Task: estimate the TASK result for Pb3CdS2Se2 in R-3m.
Answer: me* 0.28 m_0

Q: What does DFT-PBEsol give for ordered Sc0.5In0.5N in I4_1/amd?
A: The me* is 0.21 m_0.

Task: estimate the AM05 result for MgCd3Hg2S6 in P3m1.
Answer: me* 0.09 m_0

Task: estimate the DFT-r2SCAN result for Mn2VO4 in C2/m (remark: not the ground state; doubtful).
Answer: me* 2.15 m_0

Q: What does OFR2 give for SnSb4Te7 in P-3m1 (remark: doubtful: the gap is so narrow that the bands may be inverted)?
A: The me* is 0.13 m_0.

Q: What does DFT-r2SCAN give for CaPb2MoO6 in C2/m?
A: The me* is 0.85 m_0.

Q: What does DFT-r2SCAN give for Mg4Sb5As3 in P1?
A: The me* is 0.46 m_0.

Q: What does TASK give for LaLiSTe in R-3m?
A: The me* is 1.37 m_0.

Q: What does DFT-r2SCAN give for NaPS in P2_1/m?
A: The me* is 0.35 m_0.

Q: What does TASK give for CdIn2SiN4 in I-42m?
A: The me* is 0.17 m_0.

Q: What does DFT-r2SCAN give for NaKPdH2 in I4mm?
A: The me* is 0.24 m_0.

Q: What does r2SCAN-L give for Cs2H4AsP in Imm2?
A: The me* is 0.98 m_0.

Task: estimate the HSE06+D3(BJ) result for ZnAlCl4 in P-1.
Answer: me* 0.69 m_0

Task: estimate the DFT-PBEsol result for K2Sn2Se5O in P1 (remark: doubtful: it relaxed to a cell whose proportions differ from the given one's by over 8%).
Answer: me* 0.73 m_0

Q: What does DFT-HSE06 give for Cd7Se3Te4 in R3m?
A: The me* is 0.11 m_0.

Task: estimate the rev-vdW-DF2 result for H6S2IBr in R3m (remark: doubtful).
Answer: me* 0.61 m_0